First-principles data

1. SrLa3Al8 [Cm, #8]: r2SCAN+SOC near-Fermi-level density of states (DOS, window half-width ≈ 0.4 eV) 0.516 states/eV per atom
2. Cu2MnGaSe4 [I-42m], neutral Cu vacancy, 32-atom cell: GGA-PBEsol near-Fermi-level density of states (DOS, window half-width ≈ 0.4 eV) 0.385 states/eV per atom, spin polarization near E_F 71.09 %, M_tot per cell 15 μB, largest on-site spin moment 3.741 μB
3. SrPd2SnAs [P4/nmm, #129], neutral vacancy on the Sn sublattice, 30-atom cell: v2-sregTM near-Fermi-level density of states (DOS, window half-width ≈ 0.4 eV) 0.451 states/eV per atom
4. SrCu12 [C2/m, #12]: HSE06 near-Fermi-level density of states (DOS, window half-width ≈ 0.4 eV) 0.248 states/eV per atom